gas-phase reaction Mo(NtBu)2(StBu)2 + NH3 → Mo(NtBu)2(NH2)(StBu) + tBuSH by PBE0-D3(BJ) (remark: not checked against measurements; the barrier from the reactants' complex may be much higher) => activation enthalpy at 298 K (one step, from separated reactants) 85.1 kJ/mol, activation entropy at 298 K and 1 bar (one step, from separated reactants) -152 J/(mol K)
an extra Zn atom in amorphous Al2O3, charge +2, mean over cells' lowest sites by r2SCAN meta-GGA (remark: this method missed its lab check; a learned potential made the glass) => distance from Zn to its nearest atom 1.91 Å
amorphous Ga-Zn-O with Ga:Zn = 1:2, Zn atom (bonded to 4 O at 1.94 to 2.02 Å) (the 2nd highest in coupling of 3 such), defect-free, melt-quenched sample 2 by LAK on r2SCAN geometries (remark: such values missed their lab check; a learned potential made the glass) => quadrupole coupling C_Q of ⁶⁷Zn -5.9 MHz
wurtzite AlN in P63mc, Mn on Al's site by r2SCAN meta-GGA => local moment on the Mn atom (charge 0, in its PAW sphere) 3.58 μB, local moment on the Mn atom (charge -1, in its PAW sphere) 4.27 μB
β-Si3N4(0001) with 6.0 NH2 and 6.0 NH per nm², reaction N-MoF5* + NH3 → N-MoF4(NH2)* + HF (co-reactant's ligand exchange; following N-H* + MoF6 → N-MoF5* + HF; the grafted Mo is bonded to one N of the surface; one surface proton has also moved), 1.50 nm² cell by HSE06-D3(BJ)//r2SCAN+rVV10 (remark: r2SCAN+rVV10 missed its lab check on barriers; the saddle may be that of another motion) => activation barrier (from the adsorbed state) 0.68 eV, transition-state energy (relative to the separated reactants) 0.20 eV, reverse barrier (from the adsorbed products) 0.20 eV, overall barrier (largest rise from any state to a later one, desorption included) 0.99 eV
bcc W(110) / D022 Al3Nb(112) junction, from bottom to top, 12:3 cell coincidence, strain no more than 1%, close-packed rows aligned by PBEsol with spin–orbit coupling + Landauer transport (remark: the same calculation in r2SCAN missed its lab check on sharp joins of pure metals; an idealized interface; sensitive to the cell, as the crystal has few channels) => specific resistance 10.5 fΩ m², mean electron reflection probability (incident from the lower W) 91.9 %, mean electron reflection probability (incident from the upper Al3Nb) 38.7 %, Landauer conductance per area 0.06241 ×10¹⁵ S/m²
a single Co adatom on Co(0001) with a quarter monolayer of S by transition-state theory on r2SCAN+rVV10 with RPBE's prefactor (remark: not checked against measurements; the added element's arrangement is assumed) => rate per path of hopping in the easiest direction (25 °C) 110000 s⁻¹, rate per path of hopping in the easiest direction (100 °C) 3.9e+06 s⁻¹, rate per path of hopping in the easiest direction (250 °C) 2.4e+08 s⁻¹, rate per path of hopping in the easiest direction (400 °C) 2.3e+09 s⁻¹
splitting of chemisorbed SiH2I into adsorbed SiH2 and an iodine adatom on Si-terminated MoSi2(112) with the tetragonal structure by r2SCAN+rVV10//rev-vdW-DF2 (remark: the same calculation in rev-vdW-DF2 missed its lab check) => activation barrier from the adsorbed reactant 0.43 eV
Ba2Bi3 in Immm, no. 71, relaxed using the r2SCAN functional, a the shortest axis and c the longest by LAK + Boltzmann transport with a constant mean free path (remark: the same calculation in r2SCAN missed its lab check; without dispersion, so weakly bound layers or chains may lie too far apart; a component's sign depends on the scattering that is assumed; so anisotropic that a polycrystal's value can lie far from the mean) => ordinary weak-field Hall coefficient at 295 K (negative if electron-like) (field along a) 4.73 ×10⁻¹⁰ m³/C, ordinary weak-field Hall coefficient at 295 K (negative if electron-like) (field along b) 27.5 ×10⁻¹⁰ m³/C, ordinary weak-field Hall coefficient at 295 K (negative if electron-like) (field along c) 7.80 ×10⁻¹⁰ m³/C, ordinary weak-field Hall coefficient at 295 K (negative if electron-like) (averaged over directions) 13.3 ×10⁻¹⁰ m³/C
AlMe2(OiPr) adsorbed on fluorinated β-Ga2O3(010), with 2.9 terminal F and 8.7 bridging F per nm², coverage 0.73 × 10¹⁴ cm⁻², molecular state by r2SCAN+rVV10 (remark: the surface is metastable, as it has a lower form; at best metastable, as a reacted form is lower in r2SCAN+rVV10; a bond of the surface opens) => shortest bond from adsorbate O to surface Ga 1.90 Å, shortest bond from adsorbate Al to surface F 1.79 Å, largest change in Al-O bond length on adsorption 0.161 Å, largest change in C-O bond length on adsorption 0.084 Å, largest change in Al-C bond length on adsorption 0.032 Å
gas-phase dissociative electron attachment e⁻ + GeCl2(NCMe) → GeCl(NCMe) + Cl⁻, NCMe: acetonitrile by r2SCAN-D4//ωB97X-D3(BJ) (remark: not checked against measurements) => thermochemical threshold energy at 0 K 0.39 eV
CH3CCHCCH2 adsorbed on Al/Ir-terminated IrAl(110) by rev-vdW-DF2 (remark: this method missed its lab check) => formation energy (against CH4(g) and H2(g)) 4.75 eV